PBEsol on HSE06 geometries run on monoclinic ZrO2 (P21/c), Nb on Zr's site next to Sr on Zr's site, charge 0, spin 1/2, about C1 symmetry, nucleus: Zr with 7 O at 1.98 to 2.49 Å, 2.1 Å from the atom with the most spin (remark: this charge is never the stable one) finished: CQ(⁹¹Zr) = -52.0 MHz, net spin within the atom's Voronoi cell = -0.010 electrons
HSE06 run on ordered Hf0.5Zr0.5O2 (Pc, No. 7), nearest-neighbor H_i–La_Zr pair, polar orthorhombic phase, Hf and Zr in alternate (001) planes, charge -1, spin 1/2, about C1 symmetry, nucleus: Zr with 7 O at 2.12 to 2.38 Å and 1 H at 2.43 Å, with the most spin (remark: not checked against measurements; this charge is never the stable one) finished: CQ(⁹¹Zr) = -18.3 MHz, quadrupole asymmetry parameter = 0.74